Simulation summary

MoOBr adsorbed on Si-terminated Mo5Si3(110) by rev-vdW-DF2 -> shortest Mo–Si bond length between adsorbate and surface 2.34 Å, nearest-neighbor distance from adsorbate Mo to surface Mo 2.85 Å, shortest Br–Mo bond length between adsorbate and surface 2.65 Å, shortest O–Mo bond length between adsorbate and surface 2.03 Å, d(Mo–Br) in the adsorbate 2.72 Å, d(Mo–O) in the adsorbate 2.16 Å
MoOI3 adsorbed on Mo/Si-terminated tetragonal MoSi2(110) by rev-vdW-DF2 -> shortest Mo–Si bond length between adsorbate and surface 2.52 Å, nearest-neighbor distance from adsorbate Mo to surface Mo 2.90 Å, shortest I–Mo bond length between adsorbate and surface 2.85 Å, shortest I–Si bond length between adsorbate and surface 3.09 Å, shortest O–Mo bond length between adsorbate and surface 2.06 Å, longest Mo-I bond length in the adsorbate 2.86 Å